Calculated properties

[PBE0] YInAlN3 (P-3m1), P-3m1 order with 0% unlike pairs: calculated band gap = 2.59 eV
[DFT-HSE06] GeP, 2D sheet, +1.5% biaxial strain in its plane: calculated minimum direct band gap = 2.558 eV
[DFT-PBEsol] W2C (Pbcn): frequency of the lowest Γ-point optical mode (negative values denote imaginary frequencies) = 104.7 1/cm
[DFT-PBE] InGaSc2N4 (R3m), +3% biaxial strain in the (0001) plane: mh* (harmonic average over directions) = 0.535 m_0, E_strain = 20.31 meV/atom, half-trace of the in-plane stress tensor (compression negative) = 7.414 GPa